HSE06 hybrid DFT predicts that NiHg in #221 has a formation energy from the elements of 0.2 eV atom⁻¹.
DFT (PBEsol) gives In4Pd3Ir in #123 a formation energy from the elements of -0.4 eV atom⁻¹.